Simulation summary

Q: What does DFT-HSE06 give for a Te$_{Cd}$ center in MgCd$_4$Te$_5$ [I$\bar{4}$m2] (atomic position 4e: 0, 0, 0.4)?
A: The transition level ε(2+/1+) measured from the VBM is 0.24 eV, the transition level ε(2+/1+) measured down from the CBM is 1.62 eV, the transition level ε(1+/0) measured from the VBM is 0.45 eV, the transition level ε(1+/0) measured down from the CBM is 1.41 eV, the transition level ε(0/2−) measured from the VBM is 1.44 eV and the transition level ε(0/2−) measured down from the CBM is 0.42 eV.

Q: What does r2SCAN with HSE06 band edges give for N on O's site in Pb(OH)I [Pnma]?
A: The transition level ε(2+/1+) measured from the VBM is 0.68 eV, the transition level ε(2+/1+) measured down from the CBM is 3.00 eV, the transition level ε(1+/0) measured from the VBM is 0.74 eV, the transition level ε(1+/0) measured down from the CBM is 2.94 eV, the transition level ε(0/1−) measured from the VBM is 0.89 eV and the transition level ε(0/1−) measured down from the CBM is 2.79 eV.

Task: estimate the r2SCAN+rVV10 with HSE06 band edges result for a N$_{S}$ center in Tl$_3$Cu$_3$Ta$_2$S$_8$ [C2] (4c site (0.17, 1.0, 0.93)) (remark: further charges may be stable).
Answer: transition level ε(0/1−) measured from the VBM 0.43 eV and transition level ε(0/1−) measured down from the CBM 2.19 eV

Q: What does DFT-r2SCAN give for V$_{O}$–V$_{O}$ in bixbyite In$_2$O$_3$?
A: The transition level ε(4+/2+) measured from the VBM is 0.72 eV.

Task: estimate the DFT-HSE06 result for a N$_{O}$ center in BaCl$_2$·H$_2$O [Pnma].
Answer: transition level ε(1+/0) measured from the VBM 2.35 eV, transition level ε(1+/0) measured down from the CBM 4.27 eV, transition level ε(0/1−) measured from the VBM 2.94 eV and transition level ε(0/1−) measured down from the CBM 3.67 eV

Q: What does DFT-HSE06 give for a Sc$_{Zn}$ center in ZnSc$_2$O$_4$ [Fd$\bar{3}$m]?
A: The transition level ε(1+/0) measured from the VBM is 4.85 eV and the transition level ε(1+/0) measured down from the CBM is 0.03 eV.

Task: estimate the r2SCAN+rVV10 with HSE06 band edges result for a N$_{S}$ center in TiS$_2$ [R$\bar{3}$m].
Answer: transition level ε(0/1−) measured from the VBM 0.00 eV and transition level ε(0/1−) measured down from the CBM 0.65 eV

Task: estimate the DFT-HSE06 result for a V$_{Te}$ center in NaCl-type BaTe (remark: further charges may be stable).
Answer: transition level ε(2+/1+) measured from the VBM 1.32 eV, transition level ε(2+/1+) measured down from the CBM 0.99 eV, transition level ε(1+/0) measured from the VBM 2.28 eV and transition level ε(1+/0) measured down from the CBM 0.03 eV

Q: What does r2SCAN with HSE06 band edges give for a H$_{i}$ center in Li$_2$MgSi [P$\bar{4}$3m]?
A: The transition level ε(1+/1−) measured from the VBM is 0.18 eV and the transition level ε(1+/1−) measured down from the CBM is 0.32 eV.

Task: estimate the DFT-HSE06 result for a V$_{Mo}$ center in triclinic Ag$_2$Mo$_2$O$_7$ (Wyckoff position 2i (0.33, 0.32, 0.75)).
Answer: transition level ε(5−/6−) measured from the VBM 2.78 eV and transition level ε(5−/6−) measured down from the CBM 0.30 eV

Q: What does r2SCAN+rVV10 with HSE06 band edges give for Dy on Te's site in TeSe2 [R-3m] (remark: 4f levels left out)?
A: The transition level ε(0/1−) measured from the VBM is 0.00 eV and the transition level ε(0/1−) measured down from the CBM is 0.41 eV.

Q: What does DFT-HSE06 give for interstitial H in BaSnF4 [P4/nmm]?
A: The transition level ε(1+/1−) measured from the VBM is 2.76 eV and the transition level ε(1+/1−) measured down from the CBM is 1.64 eV.

Task: estimate the DFT-HSE06 result for La on Sr's site in brownmillerite Sr2In2O5 [Ima2].
Answer: transition level ε(1+/0) measured from the VBM 2.28 eV and transition level ε(1+/0) measured down from the CBM 0.03 eV

Task: estimate the DFT-HSE06 result for a V$_{O}$ center in CNAS (Ca$_3$Al$_3$NbSi$_2$O$_{14}$) (Wyckoff position 2d (1/3, 2/3, 0.78)) (remark: further charges may be stable).
Answer: transition level ε(2+/0) measured from the VBM 3.98 eV and transition level ε(2+/0) measured down from the CBM 1.61 eV

Q: What does r2SCAN+rVV10 with HSE06 band edges give for Te vacancy in Ga2GeTe [I-42d]?
A: The transition level ε(2+/0) measured from the VBM is 0.16 eV and the transition level ε(2+/0) measured down from the CBM is 0.97 eV.

Q: What does DFT-HSE06 give for a vanadium dopant on a copper site in Cu$_2$AlBSe$_4$ [I$\bar{4}$] (Wyckoff position 2a (0, 0, 0))?
A: The transition level ε(1+/0) measured from the VBM is 1.64 eV, the transition level ε(1+/0) measured down from the CBM is 1.00 eV, the transition level ε(0/1−) measured from the VBM is 1.97 eV, the transition level ε(0/1−) measured down from the CBM is 0.66 eV, the transition level ε(1−/2−) measured from the VBM is 2.44 eV and the transition level ε(1−/2−) measured down from the CBM is 0.19 eV.

Q: What does r2SCAN with HSE06 band edges give for an O$_{i}$ center in Al$_{17}$O$_{21}$N$_3$ [P1] (remark: further charges may be stable)?
A: The transition level ε(0/1−) measured from the VBM is 3.05 eV, the transition level ε(0/1−) measured down from the CBM is 2.82 eV, the transition level ε(1−/2−) measured from the VBM is 3.19 eV and the transition level ε(1−/2−) measured down from the CBM is 2.68 eV.

Q: What does DFT-HSE06 give for Hf$_{Si}$–Hf$_{Si}$ in alpha-quartz SiO$_2$?
A: The transition level ε(1+/0) measured from the VBM is 0.58 eV, the transition level ε(1+/0) measured down from the CBM is 7.20 eV, the transition level ε(0/1−) measured from the VBM is 7.12 eV and the transition level ε(0/1−) measured down from the CBM is 0.66 eV.

Q: What does r2SCAN+rVV10 with HSE06 band edges give for a V$_{Ge}$ center in Tl$_2$GeSe$_3$ [P$\bar{1}$] (remark: further charges may be stable)?
A: The transition level ε(2+/0) measured from the VBM is 0.13 eV, the transition level ε(2+/0) measured down from the CBM is 1.47 eV, the transition level ε(0/2−) measured from the VBM is 0.85 eV, the transition level ε(0/2−) measured down from the CBM is 0.75 eV, the transition level ε(2−/4−) measured from the VBM is 1.12 eV and the transition level ε(2−/4−) measured down from the CBM is 0.48 eV.

Q: What does DFT-HSE06 give for a V$_{S}$ center in Mg$_2$CdS$_3$ [Fdd2] (Wyckoff site 16b, x = 0.01, y = 0.08, z = 0.88) (remark: further charges may be stable)?
A: The transition level ε(2+/0) measured from the VBM is 1.85 eV and the transition level ε(2+/0) measured down from the CBM is 1.72 eV.

Task: estimate the DFT-HSE06 result for a Mo$_{V}$ center in AlVO$_4$ [C2/m] (remark: further charges may be stable).
Answer: transition level ε(1+/0) measured from the VBM 2.81 eV and transition level ε(1+/0) measured down from the CBM 1.06 eV

Task: estimate the r2SCAN+rVV10 with HSE06 band edges result for Br on O's site in Rb2(OH)Br [P21/m].
Answer: transition level ε(1+/0) measured from the VBM 3.25 eV, transition level ε(1+/0) measured down from the CBM 1.80 eV, transition level ε(0/1−) measured from the VBM 3.67 eV and transition level ε(0/1−) measured down from the CBM 1.37 eV

Task: estimate the r2SCAN+rVV10 with HSE06 band edges result for a Li$_{Zn}$ center in ZnIn$_2$Te$_3$Se [P1].
Answer: transition level ε(0/1−) measured from the VBM 0.04 eV and transition level ε(0/1−) measured down from the CBM 1.60 eV

Task: estimate the DFT-HSE06 result for a Cl$_{O}$ center in Sr$_3$W$_2$O$_9$ [C2/c] (crystallographic site 8f, atomic coordinates (0.16, 0.01, 0.41)) (remark: further charges may be stable).
Answer: transition level ε(1+/0) measured from the VBM 3.62 eV and transition level ε(1+/0) measured down from the CBM 0.67 eV

Q: What does DFT-HSE06 give for La on Hf's site next to Sr on Hf's site in monoclinic HfO2 [P21/c] (remark: the host may rearrange around La_Hf–Sr_Hf(0); the host may rearrange around La_Hf–Sr_Hf(-1))?
A: The transition level ε(0/1−) measured from the VBM is 0.91 eV and the transition level ε(0/1−) measured down from the CBM is 4.78 eV.

Q: What does DFT-HSE06 give for a H$_{i}$ center in SrCuSF [P4/nmm] (remark: further charges may be stable)?
A: The transition level ε(1+/1−) measured from the VBM is 1.42 eV and the transition level ε(1+/1−) measured down from the CBM is 1.45 eV.

Q: What does DFT-HSE06 give for a Br$_{i}$ center in Ba(OH)Br [Pnma]?
A: The transition level ε(1+/0) measured from the VBM is 1.99 eV, the transition level ε(1+/0) measured down from the CBM is 3.76 eV, the transition level ε(0/1−) measured from the VBM is 2.18 eV and the transition level ε(0/1−) measured down from the CBM is 3.57 eV.

Q: What does DFT-HSE06 give for a vanadium dopant on a tin site in MgHgSn$_2$P$_4$ [I$\bar{4}$] (2d site at (0, 0.5, 0.75))?
A: The transition level ε(0/1−) measured from the VBM is 0.50 eV and the transition level ε(0/1−) measured down from the CBM is 0.84 eV.

Task: estimate the DFT-HSE06 result for W vacancy in CuInW2O8 [C2/c].
Answer: transition level ε(4−/5−) measured from the VBM 1.44 eV and transition level ε(4−/5−) measured down from the CBM 0.24 eV

Q: What does DFT-r2SCAN give for V$_{Si}$–Zn$_{Si}$ in diamond cubic Si [Fd$\bar{3}$m]?
A: The transition level ε(0/1−) measured from the VBM is 0.51 eV and the transition level ε(1−/2−) measured from the VBM is 0.76 eV.

Q: What does r2SCAN with HSE06 band edges give for a Ba$_{Mg}$ center in Ba$_2$MgSi$_2$O$_7$ [C2/c]?
A: The transition level ε(1+/0) measured from the VBM is 1.09 eV and the transition level ε(1+/0) measured down from the CBM is 5.16 eV.

Task: estimate the r2SCAN+rVV10 with HSE06 band edges result for a Pb$_{i}$ center in β-PbO (remark: further charges may be stable).
Answer: transition level ε(4+/3+) measured from the VBM 0.48 eV, transition level ε(4+/3+) measured down from the CBM 2.48 eV, transition level ε(3+/2+) measured from the VBM 0.60 eV, transition level ε(3+/2+) measured down from the CBM 2.36 eV, transition level ε(2+/1+) measured from the VBM 2.06 eV and transition level ε(2+/1+) measured down from the CBM 0.89 eV